Simulation summary

ωB97M-V/SMD//B3LYP-D4 run on the second transition state in the aqueous cleavage of the Si-O bond of SiH-O at a corner of the cage Si4O6, whose other corners bear H (a cluster model of hydrogen silsesquioxane) by HF with H3O⁺, 3 further explicit waters, etchant at 1 mol/L, its parts already together, associative path; at this point: Si-O breaks and 2 H transfers finished: Wiberg bond order between the central Si and the leaving O = 0.35, IAO net charge q(Si) of the central atom = 1.64 e, leaving O atom charge (IAO) = -0.96 e
LAK on r2SCAN geometries run on indium gallium oxide (amorphous, 2 In per 1 Ga), O atom (bonded to 1 In and 2 Ga; 2.83 Å from the defect) at interstitial H (charge +1; as a hydroxyl; nearest metals In at 2.6 Å, In at 2.6 Å, In at 2.9 Å, In at 3.2 Å and Ga at 3.4 Å) (remark: such values missed their lab check; a learned potential made the glass) finished: ¹⁷O NMR quadrupolar coupling parameter C_Q = 5.52 MHz
rev-vdW-DF2 run on the reaction SiH(CH3)2* → Si(CH3)2* + H* on Cu(111) finished: dTS(Si-H), breaking bond = 2.21 Å, magnitude of the imaginary frequency at the transition state in the rigid-slab approximation = 565 cm-1, q_Bader(ads) at the TS = 0.10 e, ZPE(TS) − ZPE(reactant state) = -0.10 eV
PBEsol ΔSCF on r2SCAN+rVV10 geometries run on bare α-Al2O3(0001), surface Al atom (bonded to 5 O; 1.5 Å below the adsorbate-free surface's top heavy atom) beside reacted SiMe3(OMe) (split into C3H9OSi (on Al and O) and CH3 (on Al)), coverage 0.73 per nm² (remark: its lab check passed, but had no case like this; other products may be lower) finished: Al 2p3/2 core-level shift with respect to the substrate line = 0.24 eV
r²SCAN run on indium gallium oxide (amorphous, 1 In per 1 Ga), Ga atom (neighbours O at 1.79, 1.83, 1.92, 1.99 and 2.12 Å; nearest metal Ga at 2.88 Å; 2.44 Å from the defect) at interstitial H (charge +1; as a hydroxyl; nearest metals Ga at 2.4 Å, In at 2.6 Å, Ga at 2.9 Å, In at 3.0 Å and In at 3.2 Å) (remark: not checked against measurements; a learned potential made the glass; without the cell's charged background, about 0.2 eV higher per unit of positive charge; with the core hole its sign may differ) finished: ΔEB(Ga 1s, initial state) with respect to the pristine-film Ga average = 0.10 eV, initial-state gallium 1s core-electron binding energy minus that of the same atom without the defect = 0.51 eV
ωB97M-V//r2SCAN+rVV10 run on methylated amorphous SiO2 with 2.8 Si-CH3/nm² and 1.4 OH/nm² (model of SiOCH), reaction O-H* + Ta(NMe2)5 → O-Ta(NMe2)4* + HNMe2 (Ta(NMe2)5 = pentakis(dimethylamido)tantalum) at a full inhibitor layer of acetic acid (bound by AcOH + OH* → C2H3O2* + H2O; 0.7 per nm²), 1.45 nm² cell (remark: not checked against measurements; one patch of a glass that a learned potential made; the slab may have a lower form) finished: transition-state energy referenced to the reactants at infinite separation = 0.27 eV, activation energy Ea referenced to the adsorbed state = 1.01 eV, transition-state energy difference between the inhibited and uninhibited surfaces (inhibited − uninhibited, each at its best site) = 1.12 eV, reaction energy to the adsorbed products, relative to the separated reactants = -1.28 eV, reaction energy between isolated reactants and isolated products = -0.92 eV
optB88-vdW//r2SCAN+rVV10 run on NH2/NH-terminated amorphous Si3N4 (4.3 NH2/nm², 4.3 NH/nm²), tris(dimethylamino)(methyl)silane adsorbed, 1.16 nm² cell (remark: not checked against measurements; one patch of a glass that a learned potential made; the slab has a lower form) finished: energy of molecular adsorption, with negative values meaning bound = -0.95 eV
transition-state theory on HSE06-D3(BJ)//r2SCAN+rVV10 run on amorphous InGaZnO4 film surface with an areal OH density of 6.9/nm², tetrakis(dimethylamido)hafnium adsorbed on a full inhibitor layer of aniline (bound by aniline + OH* → C6H6N* + H2O; 4.3 per nm²), 1.16 nm² cell, gas at 10 Pa (remark: not checked against measurements; one patch of a glass that a learned potential made; the slab has a lower form; with estimated vibrations) finished: common logarithm of the fraction of sites occupied by the intact molecule at equilibrium at 250 °C, disregarding reactions = -7.8
r²SCAN run on In-Ga-Zn oxide (amorphous, 1:1:2 metal atomic ratio), Zn atom (bonded to 3 O and 1 H; to 4 O without the defect; 1.69 Å from the defect) at an O vacancy holding one H (charge -1; as H on metal; the missing O was bonded to 1 In, 1 Ga and 2 Zn; nearest metals Zn at 1.9 Å, Zn at 1.9 Å, In at 2.5 Å, Ga at 2.9 Å and In at 3.4 Å) (remark: not checked against measurements; a learned potential made the glass; it may ionize in a larger cell; metals trap two of the electrons, and in HSE06 such forms are almost never as stable as charge +1; includes a lasting rearrangement of the glass; without the cell's charged background, about 0.2 eV higher per unit of positive charge; with the core hole its sign may differ) finished: ΔEB(Zn 1s, initial state) with respect to the pristine-film Zn average = 0.65 eV, initial-state zinc 1s core-electron binding energy minus that of the same atom without the defect = 0.69 eV
PBEsol + transition-state theory with r2SCAN vibrations run on NbSi2 in P6222, Si–vacancy pair on the Nb sublattice (remark: the same calculation in r2SCAN missed its lab check on diffusion in compounds; a lower path may exist) finished: log₁₀ of the defect's own diffusivity parallel to c (cm²/s, not multiplied by defect concentration) at 300 °C = -37.8
r2SCAN+rVV10 run on Y-doped monoclinic Hf0.5Zr0.5O2 (P21/c) with Y on 12.5% of cation sites and charge-compensating vacancies on 3.12% of O sites, clamped to the polar phase's (001) plane at -2% biaxial strain, in its own lowest orientation, one quasi-random Hf14Zr14Y4O62 cell finished: cell volume divided by the number of cation sites = 34.27 Å^3, σin-plane, mean (+ tensile, − compressive) = -9.6 GPa
PBEsol on HSE06 geometries run on monoclinic HfO2, carbon-on-oxygen substitution paired with a silicon-on-hafnium substitution, charge +1, spin 1/2, on the O site with 4 Hf at a mean 2.20 Å, about C1 symmetry, nucleus: Si with 3 O at 1.64 to 1.67 Å and 1 C at 1.85 Å, part of the defect, 1.85 Å from the atom with the most spin (remark: this charge is never the stable one) finished: atomic spin population (Voronoi partitioning) = 0.027 electrons